{"compound": "freestanding ZrO2 membrane with (001) faces and 6 cation layers, derived from the tetragonal P42/nmc polymorph", "system": "indexed on a 3.6 × 3.6 × 5.2 Å cell, with 2 HCl taken up on each face per 26 Å² cell", "method": "r2SCAN on r2SCAN+rVV10 geometries", "remark": "not checked against measurements", "surface energy σ (mean of both faces, relative to the crystal and free HCl at 0 K) [J m⁻²]": -0.2, "energy with respect to the bulk monoclinic (P21/c) phase and isolated HCl at 0 K [meV per cation]": 36.6, "energy of the parent bulk crystal relative to the bulk monoclinic (P21/c) phase [meV per cation]": 79.8, "energy of adsorption on the initially bare film, per HCl (negative when energetically favoured) [eV]": -1.246}